Q: What does r2SCAN+rVV10 give for BaPb3Se4 (Pm-3m)?
A: The density is 7.24 g/cm³, the energy above competing phases is 23 meV/atom and the cohesive energy is 3.85 eV/atom.

Task: estimate the r²SCAN result for BaAc2PtO5 (C2/m, no. 12).
Answer: formation energy -2.6 eV per atom

Q: What does r2SCAN, from the optical spectrum give for MgPd2Al2 (P-3m1)?
A: The plasma energy of the free electrons is 6.72 eV.

Task: estimate the rev-vdW-DF2 result for NaBaN (P4/nmm, no. 129).
Answer: volume 19 Å³ per atom

Q: What does phonons alone in PBEsol, at 300 K give for YGaH (Cmcm, no. 63)?
A: The mean free path of electrons at 300 K is 7.0 nm.

Task: estimate the evGW0 result for K4H3(OH) (Cm, no. 8).
Answer: calculated band gap 6.8 eV

Q: What does HSE06 give for SrSeO3 (Pnma)?
A: The calculated least direct gap is 5.39 eV.

Task: estimate the LDA result for TaWB2 (Amm2, no. 38).
Answer: density 15.34 g/cm³ and states at Fermi level 0.34 per eV per atom